Calculated properties

hexagonal lanthana, substitutional Cu impurity at the La site, charge -1, spin 1/2, about Cs symmetry, nucleus: La with 7 O at 2.34 to 2.94 Å, 5.01 Å from the atom with the most spin | DD-PBE0 on HSE06 geometries (remark: hardly checked against measurements for such a metal; the isotropic part lacks core polarization) | A_iso(¹³⁹La) 7.36 MHz | axial component T of the ¹³⁹La A-tensor (A∥ = a_iso + 2T) 2.34 MHz